DFT results

Calculations on Se_Br in hexagonal lanthanum bromide (1 in 18) with MACE-MPA-0+D3(BJ) (machine-learned potential) yield a ΔE_sub of 1.9 eV.
With MACE-MPA-0 (machine-learned potential), we obtain for the (110) surface of CaPtPdIn (space group F-43m) (7.1 Å film) a surface energy of 0.7 J/m^2.
Calculations on the (100) surface of InAl2As3 (space group Pmn21) (8.2 Å film) with MS0 yield a conduction band minimum below the vacuum level of 3.9 eV.
With rVV10, we obtain for Br substituting for S in Hf2TiSSe5 (space group P3m1) (1 in 4) a density of states within about 0.4 eV of the Fermi energy of 0.330 states/eV per atom.
Calculations on Br substituting for Te in Cs2NaLiTe2 (space group P-4m2) (1 in 8) with DFT (r2SCAN) yield a c-axis lattice parameter of 8.547 angstrom, an average distance from the dopant site to its 4 nearest neighbors of 3.373 angstrom and a relative variation of the volume per atom of 1.348 %.
With optB88-vdW, we obtain for a neutral O vacancy (next to 1 Fe and 1 Ti) in Sr3TiFe2O9 (space group P-3m1) (45-atom cell, from the pure elements) (remark: doubtful: it includes the strain energy of another functional's geometry) a defect formation energy of 2.6 eV.
With DFT (r2SCAN), we obtain for Ni_Zn in zinc oxide (space group I4cm) (1 in 16) a cell spin magnetic moment of 2 μB and a maximum atom-resolved spin moment of 1.623 μB.
With DFT (r2SCAN), we obtain for the (001) surface of magnesium orthosilicate (space group Fddd) (10.8 Å film) a conduction band minimum below the vacuum level of 3.0 eV.
With DFT-PBEsol, we obtain for a (100) film of YbCu2Si2 (about 8 Å thick) a unit-cell parameter a of 3.924 angstrom, a b lattice parameter of 9.847 angstrom, an avg. NN distance r_NN of 2.450 angstrom and a distance between the outermost atomic planes of 6.189 angstrom.
With DFT-PBEsol, we obtain for Fe substituting for Cu (4-fold site) in La2PdCu3Al4 (space group C222) (1 in 9) a density of states within about 0.4 eV of the Fermi energy of 0.692 states/eV per atom, a spin polarization near the Fermi level of -0.91 %, a cell spin magnetic moment of 0.205 μB and a maximum atom-resolved spin moment of 0.291 μB.
With DFT (r2SCAN), we obtain for Yb_Cu⁰ in Yb3Cu4Si4 (space group C2/m) (33-atom cell, from the pure elements) a defect formation energy of 1.1 eV.
Calculations on a neutral Pb-on-Sn antisite in Pb2CdSnSe4 (space group R-3m) (32-atom cell, from the pure elements) with DFT (r2SCAN) yield a defect formation energy of -0.5 eV.
Calculations on Co2PtNi2 (space group R-3m) with DFT-PBEsol yield a softest optical mode frequency at q = 0 (negative if unstable) of 72.88 cm-1.
With DFT-PBEsol, we obtain for the (11-20) surface of ordered Sc0.25In0.25Al0.5N (space group P3m1) (5.0 Å film) a conduction band minimum below the vacuum level of 3.6 eV.
With DFT (r2SCAN), we obtain for CrMnSe4 (space group P2/m) (remark: doubtful: it includes the strain energy of another functional's geometry) an enthalpy of formation of -0.7 eV/atom.
With hybrid DFT (HSE06), we obtain for Nb2Ta2VAl (space group C2/m) a computed bandgap energy of 0.0 eV.
Calculations on ordered GaTa0.75Nb0.25O4 (space group C2) with SG4 (remark: doubtful) yield a hole conductivity effective mass (directional harmonic mean) of 2.133 mₑ.
Calculations on the (11-20) surface of Y3Sb2Se (space group P-3m1) (6.4 Å film) with hybrid DFT (HSE06) (remark: doubtful: it includes the strain energy of another functional's geometry) yield a surface energy of 1.1 J/m^2.
With hybrid DFT (HSE06), we obtain for Zr_Au⁰ in ZrAuIn (space group P63/mmc) (36-atom cell, from the pure elements) (remark: doubtful: it includes the strain energy of another functional's geometry) a defect formation energy of 1.8 eV.
Calculations on the (110) surface of BaZnIn4 (space group Cmcm) (13.5 Å film) with DFT (LDA) (remark: doubtful: it includes the strain energy of another functional's geometry) yield a surface energy of 0.8 J/m^2.
With r2SCAN+rVV10, we obtain for the (001) surface of YbNi4As2 (space group P42/mnm) (3.7 Å film) (remark: doubtful: it includes the strain energy of another functional's geometry) a surface energy of 1.8 J/m^2.
With hybrid DFT (HSE06), we obtain for the (101) surface of HfPd4Zn5 (space group P4/mmm) (6.0 Å film) a computed bandgap energy of 0.0 eV.
With DFT (r2SCAN), we obtain for RhNiCuZn (space group F-43m) a unit-cell parameter a of 5.803 angstrom.
With DFT (r2SCAN), we obtain for the (010) surface of Hg2Zn3Te5 (space group Cm) (4.4 Å film) a VBM depth below vacuum of 5.5 eV.
With DFT-PBEsol, we obtain for ordered Hf0.5Zr2.5Cu5 (space group I4/mmm) a mean atomic volume of 15 Å3/atom.
Calculations on the (11-20) surface of NiSnSb2 (space group P3m1) (8.2 Å film) with BLYP yield a density of states within about 0.2 eV of the Fermi energy of 0.554 states/eV per atom.
With DFT-PBEsol, we obtain for Y2Sc2Ag3Hg5 (space group P1) an average distance d_avg from Hg to the 10 nearest atoms of 3.050 angstrom.
With WC, we obtain for Ca2ZnSi (space group Fm-3m) a density of states within about 0.4 eV of the Fermi energy of 0.304 states/eV per atom.
Calculations on the (100) surface of Ni5Cu6 (space group C2/m) (12.2 Å film) with DFT (LDA) yield a work function φ of 5.0 eV.
With DFT (r2SCAN), we obtain for the (110) surface of Y2RuNi (space group Fm-3m) (7.1 Å film) an avg. NN distance r_NN of 2.839 angstrom, a film thickness measured between the outermost atomic centers of 4.881 angstrom and a minimum distance between any two atoms of 2.738 angstrom.
Calculations on La substituting for Zr in Zr2Si (space group I4/mcm) (1 in 16) with vdW-DF3-opt2 yield a density of states within about 0.4 eV of the Fermi energy of 0.696 states/eV per atom.
Calculations on ordered Ca2NCl0.5I0.5 (space group R-3m) with M06-SX yield a computed largest energy gap near the Fermi level of 3.560 eV and a computed electronic gap between occupied and empty levels of 3.560 eV.